First-principles data

Within DFT (PBE), Co₆FeMn (space group Fm-3m) is found to have an incompressibility of 151 GPa. N₂S₂SiV₂ (space group P-6m2) (ε_biax = -2.4% in the (0001) plane) was studied in MACE-MPA-0 (machine-learned potential) (remark: without LO-TO splitting), where its ω_max(Γ) equals 831 cm^-1. Within DFT (PBEsol), Ni₃O₄Zn (space group R-3m) (ε_biax = -2% in the (0001) plane) is found to have a calculated band-gap energy of 0.7 eV. Within r2SCAN meta-GGA, Pb₂SSe (space group C2/m) is found to have an incompressibility of 54 GPa. Within DFT (PBEsol), AlN₃Sc₂ (space group P4/mmm) (remark: doubtful: the gap is so narrow that the bands may be crossed or inverted) is found to have a calculated smallest direct gap of 0.031 eV. Within rev-vdW-DF2, copper (space group Fd-3m) is found to have an average DOS within approximately ±0.2 eV of the Fermi level of 0.331 states/eV per atom. Al₄GaSb₅ (space group Imm2) (-1% strain applied along the [010] axis) was studied in r2SCAN+rVV10, where its calculated smallest direct gap equals 1.429 eV. When Al0.8Ga0.2Sb (alloy, F-43m) is measured, the band gap is 1.49 eV (300 K, cast ingot, p-type 8.6e17 to 2.8e18 cm-3, optical). Au₃CsO₂ (space group P-3m1) (ε_biax = -2.25% in the (10-10) plane) was studied in TPSS, where its calculated band-gap energy equals 1.9 eV. CoNiSi₆Ti (space group P3m1) was studied in PET-OMat-S (machine-learned potential), where its volume per atom equals 14 A^3/atom. Within DFT-LDA, a nanosheet of Bi₂Sb₂Se₃Te₃ (strained -0.8% along both in-plane axes) is found to have an E_strained − E_unstrained of 1.012 meV atom⁻¹ and a mean normal membrane stress (tension positive) of -0.694 N/m. Within DFT-LDA, CaGa₂ (space group P6/mmm) (initialized in the P-3m1 phase) (remark: doubtful: it includes the strain energy of another functional's geometry) is found to have an E − E(R-3m) of -168.6 meV atom⁻¹. Within DFT-LDA, IrMoSe₂Te₂ (space group P2/m) (remark: doubtful: it includes the strain energy of another functional's geometry) is found to have a formation energy of -0.2 eV per atom.